First-principles data

We ran r2SCAN with HSE06 band edges on Se(Zn) in ZnBe2Se3 (Cc, no. 9) (in the growth limit that most favours this defect) and found that its midgap formation energy is 2.30 eV.
We ran hybrid DFT (HSE06) on the N(O)-Ti(In) complex in cubic In2O3 and found that its (2+/3+) thermodynamic transition level above the valence band edge is 1.10 eV, its (2+/3+) thermodynamic transition level below the conduction band edge is 1.50 eV, its (0/2+) thermodynamic transition level above the valence band edge is 1.78 eV and its (0/2+) thermodynamic transition level below the conduction band edge is 0.82 eV.
When Al4GeO8(71-1) (C2/m, no. 12) (terminated by Al4GeO8 over Al4GeO8) is calculated with DFT (r2SCAN), the vertical relaxation of surface germanium (negative towards the centre of the slab) is -0.14 angstrom.
We ran hybrid DFT (HSE06) on Ba2Sn(100) (Pnma, no. 62) (terminated by Ba over Ba and 2 Sn, from the bulk band edges) and found that its conduction band minimum below the vacuum level is 1.67 eV.
We ran DFT (r2SCAN) on Y6AuS5(001) (C2/m, no. 12) (terminated by 3 Y over 3 S and, on the other side, terminated by AuS2 over 3 Y) and found that its averaged surface energy E_surf is 1.39 J/m^2 and its mean direction-averaged surface stress (tensile positive) is 1.0 N/m.
We ran DFT (r2SCAN) on olivine-type Ca2GeO4(010) (terminated by half a plane of Ca over O, from the bulk band edges) and found that its conduction band minimum below the vacuum level is 1.59 eV.
When Ti on Mg's site next to interstitial H in MgO (Fm-3m) is calculated with DFT (r2SCAN), the binding energy of the complex (> 0 is attractive) for (Ti(Mg)–H(i))³⁺ formed from Ti(Mg)²⁺ + H(i)⁺ is -0.73 eV, the binding energy of the complex (> 0 is attractive) for (Ti(Mg)–H(i))²⁺ formed from Ti(Mg)⁺ + H(i)⁺ is -0.36 eV, the binding energy of the complex (> 0 is attractive) for (Ti(Mg)–H(i))⁺ formed from Ti(Mg)⁰ + H(i)⁺ is 1.39 eV, the binding energy of the complex (> 0 is attractive) for (Ti(Mg)–H(i))⁰ formed from Ti(Mg)⁺ + H(i)⁻ is 1.71 eV and the binding energy of the complex (> 0 is attractive) for (Ti(Mg)–H(i))⁻ formed from Ti(Mg)⁰ + H(i)⁻ is 1.05 eV.
When CuNbO3(110) (C2/m, no. 12) (terminated by O over O and NbO) is calculated with DFT (r2SCAN), the vertical relaxation of surface oxygen (negative towards the centre of the slab) is 0.02 angstrom.
We ran DFT (r2SCAN) on the (103) surface of Ca6MgAl (I4/mmm) (ending in half a plane of Mg over Ca) and found that its vertical relaxation of surface magnesium (negative towards the centre of the slab) is -0.02 angstrom.
We ran hybrid DFT (HSE06) on K2PdS8O26(001) (P-1, no. 2) (terminated by O over O and K, from the bulk band edges) and found that its valence band maximum below the vacuum level is 8.05 eV.
We ran hybrid DFT (HSE06) on Cs3CdCl5(100) (I4/mcm, no. 140) (terminated by Cs (out of CsCl2) over 2 Cl (out of CsCl2) and CsCdCl, from the bulk band edges) and found that its valence band maximum below the vacuum level is 5.16 eV.
We ran r2SCAN+rVV10 on the (010) surface of Sr5In2P6 (Pbam) (ending in P over Sr, In and P) and found that its occupied surface-state energy relative to the VBM is 0.28 eV and its half the trace of the surface stress tensor (tensile positive) is 0.2 N/m.
When Co in dilute solid solution in CaIr3Si7 (R-3c, no. 167) is calculated with DFT (r2SCAN) (remark: it replaces Ir; with a chemical potential of -2.0 eV for the replaced atom), the enthalpy of solution from the pure element is -0.63 eV.
We ran DFT (r2SCAN) on Y3Mg3Ir2Ag(11-20) (P-62m, no. 189) (terminated by Mg over 2 Y) and found that its work function Φ is 3.07 eV.
When Zr3Te (I-4, no. 82) is calculated with DFT (r2SCAN), the calculated energy band gap is 0.00 eV.
When the (1110) surface of Hg2Cd3SeS4 (I-4m2) (ending in Hg2Cd3SeS4 over Hg2Cd3SeS4) is calculated with r2SCAN+rVV10, the half the trace of the surface stress tensor (tensile positive) is 0.2 N/m.